## indium gallium oxide (amorphous, 3 In per 1 Ga), In atom (neighbours O at 2.17, 2.19, 2.22, 2.23, 2.23, 2.41 and 2.44 Å; nearest metal In at 3.26 Å; 2.81 Å from the defect) at interstitial H (charge +1; as a hydroxyl; nearest metals In at 2.7 Å, In at 2.8 Å, In at 2.8 Å, Ga at 3.0 Å and In at 3.2 Å)
r²SCAN ΔSCF results
remark: not checked against measurements; a learned potential made the glass; includes a lasting rearrangement of the glass; without the cell's charged background, about 0.2 eV higher per unit of positive charge
core-level In 3d binding-energy shift (relative to its element's mean in the defect-free film): -0.04 eV

## bare Cu(111), reaction [C3H6Cl2Si]H* + RuO4 → [C3H6Cl2Si]ORuO2(OH)* at a full inhibitor layer of trichloro(propyl)silane (bound by Si(nPr)Cl3 → SiC3H7Cl2* + Cl*; 2.0 per nm²), 1.48 nm² cell, gas at 10 Pa
transition-state theory on rev-vdW-DF2//r²SCAN+rVV10 results
remark: not checked against measurements; an unconfirmed saddle; with estimated vibrations
log10 of the rate constant of the reaction from the adsorbed state in s⁻¹ (250 °C): 1.5

## Ge(111) with a single hydrogen atom chemisorbed on each first-layer germanium atom, etch step (*Ge)3GeF + HCl(g) → (*Ge)2GeClF + *GeH (HCl breaking the Ge-Ge back bond), simulation box with 1.25 nm² in-plane area
transition-state theory on RPBE//r²SCAN+rVV10 results
remark: r2SCAN+rVV10 missed its lab check on barriers
log10 of the rate of crossing the barrier in s⁻¹ (from the gas at 1 Torr, per free site, 25 °C): -29.7
log10 of the rate of crossing the barrier in s⁻¹ (from the gas at 1 Torr, per free site, 250 °C): -15.7
log10 of the rate of crossing the barrier in s⁻¹ (from the gas at 1 Torr, per free site, 600 °C): -8.1

## non-crystalline In–Ga–Zn oxide with [In]:[Ga]:[Zn] = 4:2:3, Zn atom (bonded to 4 O; 3.63 Å from the defect) at an O vacancy holding one H (charge +1; as H on metal; the missing O was bonded to 3 In and 1 Zn; nearest metals In at 2.1 Å, In at 2.3 Å, Zn at 2.3 Å, In at 2.4 Å and Zn at 3.2 Å)
r2SCAN results
remark: such values missed their lab check; a learned potential made the glass
quadrupole coupling C_Q of ⁶⁷Zn: 14.7 MHz
field-gradient asymmetry η: 0.87

## clean (111) surface of platinum, reaction Hf(NMe2)4 → C8H23HfN4* + H* (by C-H scission; Hf(NMe2)4 = tetrakis(dimethylamido)hafnium) at a full inhibitor layer of trimethoxy(propyl)silane (bound by Si(nPr)(OMe)3 → SiC6H15O3* + ½ H2; 1.8 per nm²), less one molecule per cell,, 1.67 nm² of surface per supercell
r²SCAN+rVV10 results
remark: not checked against measurements
transition-state energy (relative to the separated reactants): -2.63 eV
activation barrier (from the adsorbed state): 0.88 eV
shift of the transition-state energy by the inhibitor (inhibited less uninhibited surface, each at its best site): 0.89 eV
reaction energy (from the separated reactants to the adsorbed products): -3.51 eV

## β-Si3N4(0001) with 6.0 OH/nm² and 6.0 NH/nm², (ethylcyclopentadienyl)(pyrrolyl)ruthenium adsorbed, 1.50 nm² of surface per supercell
ωB97M-V//r²SCAN+rVV10 results
remark: not checked against measurements; the slab has a lower form
molecular adsorption energy (negative if bound): -1.07 eV

## electron-attachment-induced cleavage of vapor-phase ZrI3 into neutral ZrI2 and the atomic iodine anion
ωB97M-V//ωB97X-D3(BJ) results
remark: not checked against measurements
thermochemical threshold energy at 0 K: 0.67 eV

## clean (0001) surface of ruthenium, reaction HfCpCl3 → C5H4Cl3Hf* + H* (by C-H scission; HfCpCl3 = trichloro(cyclopentadienyl)hafnium) at a full inhibitor layer of acetic acid (bound by AcOH → C2H3O2* + ½ H2; 7.6 per nm²), supercell area 1.57 nm², p_gas = 10 Pa
transition-state theory on rev-vdW-DF2//r²SCAN+rVV10 results
remark: not checked against measurements; a surface atom is drawn up, over an unknown barrier; from a constrained structure, not a true saddle; the final products' energy is unknown; the inhibitors move aside, over an unknown barrier; with estimated vibrations
log10 of the net rate per site in s⁻¹, ignoring competing reactions (150 °C): -75.4
log10 of the net rate per site in s⁻¹, ignoring competing reactions (250 °C): -61.4
log10 of the net rate per site in s⁻¹, ignoring competing reactions (350 °C): -51.8

## non-crystalline In–Ga–Zn oxide with [In]:[Ga]:[Zn] = 1:1:4, Ga atom (bonded to 4 O; 2.41 Å from the defect) at interstitial H (charge +1; as a hydroxyl; nearest metals Zn at 2.3 Å, Ga at 2.4 Å, Ga at 2.7 Å, Zn at 2.8 Å and Zn at 3.2 Å)
r2SCAN results
remark: not checked against measurements; a learned potential made the glass; includes a lasting rearrangement of the glass; without the cell's charged background, about 0.2 eV higher per unit of positive charge; with the core hole its sign may differ
initial-state Ga 1s binding-energy shift (relative to its element's mean in the defect-free film): 0.27 eV
initial-state Ga 1s binding-energy shift (relative to the same atom without the defect): 0.43 eV

## H⁻ formation from gas-phase GeHI3⁻ by neutral loss of GeI3
ωB97M-V//ωB97X-D3(BJ) results
remark: not checked against measurements
dissociation energy at 0 K: 4.32 eV

## hcp Ru(0001) / Os2Al3-type Os2Al3(110) junction, stack order bottom → top, 15:3 coincidence-lattice match, strained by at most 1.3%, twist angle 26° between consecutive crystals' close-packed rows
PBEsol + spin-orbit coupling + Landauer transport results
remark: the same calculation in r2SCAN missed its lab check on sharp joins of pure metals; an idealized interface
specific resistance: 2.11 fΩ m²
mean electron reflection probability (incident from the lower Ru): 82.0 %
mean electron reflection probability (incident from the upper Os2Al3): 44.5 %
Landauer conductance per area: 0.3001 ×10¹⁵ S/m²

## Si(001)-(2×1):H, reaction SiHCl3(g) + H* → SiHCl2* + HCl(g) (exchange with a surface group; the two bonds swap partners) at a surface Si atom, slab model with a 2.36 nm² lateral cell
r²SCAN+rVV10 results
remark: not checked against measurements
adsorption energy before reaction (negative if bound): -0.30 eV
reaction energy (from the separated reactants to the separated products): 0.60 eV
reaction energy (from the separated reactants to the adsorbed products, before desorption): 0.45 eV
desorption energy of the gaseous product: 0.15 eV